First-principles data

rev-vdW-DF2//r2SCAN+rVV10 run on Si(111) covered by 1 ML H (one per top Si atom), etch step (*Si)GeH2Cl → *SiCl + GeH2(g) (GeH2 leaving), surface unit cell of 1.15 nm² (remark: r2SCAN+rVV10 missed its lab check on desorption) finished: ΔE_rxn (to separated products) = 1.73 eV
r2SCAN + defect scattering theory run on W (space group Im3̄m, No. 229), substitutional Br (remark: spin-orbit coupling would change it) finished: dilute-limit defect resistivity per at.% = 10.3 μΩ cm per at.%
harmonic transition-state theory on r2SCAN+rVV10//rev-vdW-DF2 run on Ti(CH3)(NH3)Cl3(ads) → Ti(CH3)(NH2)Cl3(ads) + H(ads) on TiN(100) with mixed N/Ti termination (remark: the same calculation in rev-vdW-DF2 missed its lab check on barriers) finished: lg(k_fwd/s⁻¹) at 200 °C = -1.6, lg(k_fwd/s⁻¹) at 300 °C = 0.8, lg(k_fwd/s⁻¹) at 400 °C = 2.6, log10 of the site-normalized backward rate constant in s⁻¹ at unit coverages, 300 °C = 2.6
DD-r2SCAN + one-dimensional multiphonon theory with HSE06 coupling run on alpha-Ge, Au at a substitutional site (Au(Ge)), net spin moment: 0 μB for charge -1, 1 μB for charge -2 (remark: the spin is unsure; such values missed their lab check badly, and real capture can be far faster) finished: electron-capture cross section of the -1 charge state at room temperature, direct multiphonon process = 3.5e-17 cm²
r2SCAN+rVV10//rev-vdW-DF2 run on *CH4 → *CH3 + *H on CoSi2(111) (Si-terminated) (remark: the same calculation in rev-vdW-DF2 missed its lab check; the barrier may be too low, as DFT didn't follow the whole path) finished: E_TS − E_IS, with the adsorbed reactant as initial state = 1.13 eV, transition-state energy relative to the gas-phase reactant = 1.01 eV
transition-state theory on RPBE//r2SCAN+rVV10 run on monolayer MoSe2, etch step Cl2(g) → Cl (held as an anion, near the surface but with no covalent bond to it) + Cl (on 1 Se) (Cl2 breaking its Cl-Cl bond), surface unit cell of 1.51 nm² (remark: not checked against measurements) finished: log10 of the rate per vacant site in s⁻¹ for barrier crossing from the gas phase, 1 Torr and 25 °C = -19.5, log10 of the rate per vacant site in s⁻¹ for barrier crossing from the gas phase, 1 Torr and 250 °C = -10.0, log10 of the rate per vacant site in s⁻¹ for barrier crossing from the gas phase, 1 Torr and 600 °C = -4.7
ωB97X-D3(BJ) run on gaseous PtO3⁺, doublet, cation of: platinum trioxide finished: zero-point energy = 0.190 eV
HISS run on α-quartz SiO2 (space group No. 154), Nb incorporated on the Si sublattice (Nb(Si)), net spin moment: 2 μB for charge -1, 1 μB for charge -2 (remark: one vibration describes it poorly; from an extrapolated curve; such values missed their lab check) finished: Huang–Rhys S of the final charge state -2 after a vertical transition at the geometry of charge state -1 = 75
HSE06 on r2SCAN geometries run on In-Zn-O in the amorphous phase (In:Zn at. ratio 5:1), Zn atom (bonded to 4 O; to 5 O without the defect; 2.23 Å from the defect) at an O vacancy (charge +2; the missing O was bonded to 4 In and 1 Zn; nearest metals Zn at 2.2 Å, In at 2.5 Å, In at 2.6 Å, In at 2.7 Å and In at 2.8 Å) (remark: such values missed their lab check; a learned potential made the glass) finished: electric quadrupole interaction constant C_Q(⁶⁷Zn) = 19.2 MHz
HSE06 run on β-Si3N4 (space group P63/m), Zr on Si's site, net spin 0 μB at charge 0 and 1 μB at charge -1 (remark: such barriers missed their lab check, and real ones can be far lower) finished: ΔE_b for electron capture, q = 0 (classical, from potential energy curves along the configuration coordinate) = 0.12 eV, Marcus barrier for electron capture in charge state 0 = 0.06 eV
PBE0-D3(BJ) run on gaseous Sn(NHtBu)4 finished: permanent dipole moment = 1.02 D, HOMO level = -6.15 eV, theoretical HOMO-LUMO energy gap = 5.76 eV, zero point energy = 1448.7 kJ/mol, standard molar entropy at 298 K = 774 J/(mol K), harmonic frequency of the mode with the highest IR intensity = 1251 cm⁻¹
r2SCAN run on hexagonal HgPdLa (space group No. 189), structure optimized with r2SCAN finished: ρ₀λ product along a (constant mean free path approximation) = 22.7 ×10⁻¹⁶ Ω m², ρλ along the c axis at constant λ = 11.9 ×10⁻¹⁶ Ω m², ρλ product (constant mean free path, from the direction-averaged conductivity) = 17.4 ×10⁻¹⁶ Ω m²